DFT results

Crystal  Case  Theory  Angle between the incoming and leaving groups at the reaction center [deg]
first transition state for Y–O bond cleavage in Y(OH)F(H2O)-OY(OH)2(H2O) (Y2O3 cluster model) by HCl in water  3 further explicit waters, etchant at 1 mol/L, its parts already together, a path on which the metal first binds the new group; at this point: Y-Cl forms  B3LYP-D4/C-PCM  77
second saddle point on the aqueous HF2⁻/NH4⁺ cleavage path of the Ti-O bond of Ti(OH)3-OTi(OH)3 (cluster model of TiO2), HF2⁻ attacking  3 further explicit waters, etchant at 1 mol/L, its parts already together, a path on which the metal first binds the new group; at this point: Ti-F forms  B3LYP-D4/C-PCM  89